With r²SCAN+rVV10, we obtain for an unsupported 8-cation-layer (011) slab cleaved from ferroelectric o-HfO2 (Pca21) (polarization along c, NH substituted for O on both surfaces, 3 per surface per 37 Å² cell) (remark: not checked against measurements) a mean bond length in cation plane 7 from the P+ surface of 2.157 Å and a mean bond length in cation plane 8 from the P+ surface of 2.135 Å.